Simulation summary

According to one-shot HSE06 on r2SCAN+rVV10 orbitals and geometries, a free-standing (001) film of 6 cation layers cut from monoclinic (P21/c) ZrO2 (2×1 cell, bare, doped with 1 Ti for Zr per 54 Å² cell, dopants in the outermost cation layer) (remark: not checked against measurements) has a solution energy (taking up rutile TiO2 and giving off monoclinic ZrO2) of -0.592 eV per Ti.